Calculated properties

With SCAN, we obtain for ZnSiN2 (zinc silicon nitride) [R3m] (remark: doubtful: it includes the strain energy of another functional's geometry) an energy of formation of -0.60 eV/atom.
With PBEsol, we obtain for TiZrEu2O6 [P4/mmm] an energy of formation of -3.27 eV/atom.
With PBEsol, we obtain for Ge4S2SeTe [Pmmm] an energy of formation of -0.18 eV/atom.
With LDA, we obtain for WCdMg2Te6 [Imm2] (remark: doubtful: it includes the strain energy of another functional's geometry) an energy of formation of -0.03 eV/atom.